Q: What does r²SCAN give for CaPd4Pt2 (space group I4/mmm, tetragonal)?
A: The states at the Fermi level per eV per atom of its element (Ca 3d) is 0.086, the states at the Fermi level per eV per atom of its element (Pd 4d) is 0.89 and the states at the Fermi level per eV per atom of its element (Pt 5d) is 1.27.

Task: estimate the r²SCAN result for lanthanum aluminate (space group Cmcm, orthorhombic).
Answer: mean electron effective mass 0.53 m_e

Q: What does r2SCAN+U give for CrMoO4 (space group I41md, tetragonal)?
A: The energy above hull is 0.0 meV/atom and the density is 5.53 g/cm³.

Q: What does r²SCAN give for MgCuSn2P4 (space group I-4, tetragonal)?
A: The absorption of a small sphere in water (400 to 700 nm) is 7.5 μm²/μm³ and the absorption of a small sphere in water (700 to 1350 nm) is 11 μm²/μm³.

Q: What does r²SCAN give for MgPd5As2 (space group C2/m, monoclinic)?
A: The mean Bader basin volume (Mg) is 5.5 Å³, the mean Bader basin volume (Pd) is 17.5 Å³ and the mean Bader basin volume (As) is 16.5 Å³.

Task: estimate the r²SCAN result for Li3Sc3HfSe8 (space group R-3m, rhombohedral).
Answer: hole mass (in the ab plane) 0.37 m_e and hole mass (along c) 3.3 m_e

Q: What does r²SCAN give for Sc2NSe (space group R-3m, rhombohedral)?
A: The colour CIELAB (L*) is 66, the colour CIELAB (a*) is -8, the colour CIELAB (b*) is 11 and the colour CIELAB (C*) is 14.

Q: What does r²SCAN give for Sc3Si2 (space group P4/mbm, tetragonal)?
A: The colour CIELAB (L*) is 76, the colour CIELAB (a*) is -3, the colour CIELAB (b*) is 2 and the colour CIELAB (C*) is 4.

Task: estimate the r2SCAN+rVV10 result for Cs2BiBr5 (space group Pnma).
Answer: field gradient Vzz (Cs) 3.55 ×10²¹ V/m², field gradient's asymmetry (Cs) 0.87, quadrupole coupling size (Cs) 0.294 MHz, highest NQR line (Cs) 0.058 MHz, field gradient Vzz (Bi) 18.4 ×10²¹ V/m² and field gradient's asymmetry (Bi) 0.28

Q: What does r²SCAN give for AuSb(PO4)2 (space group C2/m, monoclinic)?
A: The formation energy is -1.75 eV/atom.

Task: estimate the r2SCAN+rVV10 result for RbPdNp2Se4 (space group Cmcm).
Answer: states at Fermi level with spin-orbit coupling 0.41 per eV per atom

Task: estimate the HSE result for ZnNiPdF6 (space group P-31c, trigonal).
Answer: computed least direct gap 4.21 eV

Q: What does r²SCAN give for V4Mo3Sn (space group P4/mmm, tetragonal)?
A: The plasma frequency is 2.95 eV, the rms Fermi velocity is 3.18 ×10⁵ m/s, the resistivity times mean free path is 19.8 ×10⁻¹⁶ Ω m², the lowest plasma frequency is 2.62 eV, the highest plasma frequency is 3.51 eV and the resistivity times mean free path along best axis is 14.5 ×10⁻¹⁶ Ω m².

Task: estimate the r²SCAN result for beta-Dy2B4O9.
Answer: mean Bader basin volume (Dy) 12.8 Å³, mean Bader basin volume (B) 1.2 Å³ and mean Bader basin volume (O) 11.8 Å³

Q: What does r2SCAN+U give for NiHfAsO6 (space group P42nm)?
A: The site moments (Ni) is 1.18 μB.

Task: estimate the r2SCAN+rVV10 result for C18H16ClN2OP (space group P-1, triclinic).
Answer: computed band gap 2.92 eV

Q: What does r2SCAN shifted to the HSE06 gap give for Sr2YBiO6 (space group R-3, rhombohedral)?
A: The refractive index at long wavelengths is 1.96, the electronic permittivity is 3.86, the refractive index at 589 nm is 2.01, the birefringence at long wavelengths is 0.026, the birefringence at 589 nm is 0.025 and the Abbe number is 27.

Task: estimate the r²SCAN result for SrMgAu2Ga (space group I-4m2).
Answer: mean Bader basin volume (Sr) 19.4 Å³, mean Bader basin volume (Mg) 6.8 Å³, mean Bader basin volume (Au) 32.9 Å³ and mean Bader basin volume (Ga) 20.0 Å³

Q: What does r²SCAN give for K4OsO6 (space group R-3c)?
A: The volume is 16.9 Å³/atom.

Q: What does r²SCAN give for EuDy2S4 (space group Pnma, orthorhombic) (remark: 4f levels left out)?
A: The energy above hull is 0.0 meV/atom, the density is 5.99 g/cm³ and the net moment without the 4f moments of Dy is 0.00 μB per formula unit.

Task: estimate the r²SCAN result for Ta3W5 (space group P4/mmm).
Answer: shear modulus 113 GPa, Young's modulus 299 GPa, Poisson ratio 0.32, density 18.3 g/cm³, hydrostatic bulk modulus 273 GPa and universal anisotropy index 0.08

Task: estimate the r2SCAN+rVV10 result for C4H6FO6Tb (space group C2/m, monoclinic).
Answer: hole mass (at 16° from c) 6.3 m_e, hole mass (along b) 8.4 m_e and hole mass (at 16° from the normal to the bc plane) 24 m_e

Q: What does r²SCAN give for Ta2Fe3Co (space group P63/mmc, hexagonal)?
A: The formation energy is -0.09 eV/atom.

Q: What does r2SCAN + SOC give for layered perovskite Na2La2Ti3O10?
A: The valence spin splitting is 0.00 meV, the valence spin splitting coefficient α is 0.00 eV Å, the conduction spin splitting is 0.00 meV and the conduction spin splitting coefficient α is 0.00 eV Å.